Computed values

| Formula | Space group | Case | Method | Remark | Result |
|---|---|---|---|---|---|
| ordered AlP₀.₅As₀.₅ | R3m | point defect Asᵢ⁰, 28-atom cell, μi = μi(pure element) | SevenNet-0 (machine-learned potential) | - | defect formation energy 2.56 eV |
| FeCrTe₂ | P3̄m1 | - | SevenNet-l3i5 (machine-learned potential) | - | B0 49 GPa |
| InGaAl2N4 | I-4 | - | r²SCAN | - | lattice parameter a 4.567 Å; unit-cell parameter c 9.040 Å |
| (112̄0) NbTaTiC₃ surface | P3m1 | film thickness 6.2 Å | PBE | - | work function Φ 4.04 eV |
| (010) ordered NiGe₀.₅Si₀.₅ surface | Pmc2₁ | film thickness 5.6 Å | revPBE | - | work function Φ 4.00 eV |
| Pd₂As | P31m | point defect V_{Pd}⁰ (11-fold site), As-rich case, periodic cell with 27 atoms | PBEsol | - | defect formation energy 0.06 eV |
| Al7P3As4 | C2 | Ge substituting for Al (site 2 of 4), 1 in 14 | vdW-DF2 | doubtful | net spin magnetic moment per cell 0.323 μB; maximum spin magnetic moment on a single atom 0.052 μB |
| HfTaNbC3 | Imm2 | neutral Hf-on-Ta antisite, 30-atom cell | r²SCAN | - | N(E) within ~0.4 eV of EF 0.269 states/eV per atom |